DFT results

Formula	Symmetry	Case	expt.	Theory	Remark	Surface formation energy [J m-2]
(11-20) MoWN<sub>2</sub> surface	P-6m2, hexagonal	film 8.5 angstroms in thickness	-	GGA-PBEsol	-	2.15
(110) Ti<sub>2</sub>Nb<sub>5</sub> surface	C2/m, monoclinic	film 9.0 angstroms in thickness	-	GGA-PBE	-	2.14
Zr2Co2In	P4/mbm	(100) surface, 10.6 Å film	-	PET-OMat-S (machine-learned potential)	-	1.55
(100) α-WP<sub>2</sub> surface	-	film 14.9 angstroms in thickness	-	optB88-vdW	doubtful: it includes the strain energy of another functional's geometry	1.71
hcp Re	P63/mmc	(11-20) surface, 5.5 Å film	-	MACE-MPA-0 (machine-learned potential)	-	3.19
(10-10) TiSiC<sub>2</sub> surface	P6<sub>3</sub>mc, hexagonal	film 8.3 angstroms in thickness	-	GGA-PBE	-	1.75
(100) MgHg<sub>2</sub> surface	I4/mmm, tetragonal	film 3.9 angstroms in thickness	-	MACE-MPA-0 (machine-learned potential)	-	0.44
(100) MnP surface	Pnma, orthorhombic	film 7.7 angstroms in thickness	-	CHGNet 0.3.0 (machine-learned potential)	-	1.26
(11-20) MnZnS<sub>2</sub> surface	P3m1, trigonal	film 3.8 angstroms in thickness	-	r²SCAN	not the ground state	0.45
(101) EuCo<sub>2</sub>As<sub>2</sub> surface	I4/mmm, tetragonal	film 11.1 angstroms in thickness	-	SevenNet-0 (machine-learned potential)	-	0.78
(0001) hcp Ag surface	-	film 7.1 angstroms in thickness	Ag (Fm-3m): mean surface energy 1.12 J/m² (polycrystal)	r²SCAN	doubtful: it includes the strain energy of another functional's geometry	0.93
Ag2CuAl2	Immm	(010) surface, 3.9 Å film	-	EAM (force field)	-	1.17
(11-20) hexagonal WO<sub>3</sub> surface	P6/mmm, hexagonal	film 4.9 angstroms in thickness	-	BLYP	-	1.69
(11-20) AlB2-type ZrB<sub>2</sub> surface	P6/mmm, hexagonal	film 4.7 angstroms in thickness	-	LDA	-	3.85
Ag2Cu2Al	R3m	(11-20) surface, 5.6 Å film	-	EAM (force field)	-	1.26
(11-20) ZnSiN<sub>2</sub> surface	R3m, rhombohedral	film 6.1 angstroms in thickness	-	optB88-vdW	doubtful: it includes the strain energy of another functional's geometry	1.50